First-principles data

| compound | symmetry | case | method | ΔM_tot per vacancy [μ_B] |
|---|---|---|---|---|
| monoclinic ordered InTe0.5Se0.5 | Pm, monoclinic | neutral Se vacancy | DFT (r2SCAN) | 0.00 |